First-principles data

Al3P2As (Imm2), (010) surface, 5.9 Å film
functional: GGA-PBE
ionization energy: 5.2 eV

lonsdaleite-type Sn (0001) surface, H-terminated 3.8 Å slab
functional: SevenNet-l3i5 (machine-learned potential)
surface energy referenced to the bulk and molecular H$_{2}$: 0.598 J m⁻²

C (Fmmm, orthorhombic), 2D sheet, 4-layer-thick film
functional: DFT-LDA
remark: doubtful: the reference from which the result counts may be unsound
cleavage energy E$_{cl}$: 0.1 J m⁻²

WRuIr$_{2}$O$_{8}$ (Pmmm, orthorhombic), neutral Ru-on-Ir antisite defect (site 1 of 2), 24-atom simulation cell
functional: GGA-PBE
mean density of states in a window of roughly ±0.4 eV centred on E$_{F}$: 0.499 states/eV per atom